Simulation summary

- MoReO5 (space group #9), +2% isotropic strain within the (100) plane: DFT-PBE longest Re bond length in the first coordination shell 2.089 Å, strain perpendicular to the (100) plane -1.290 %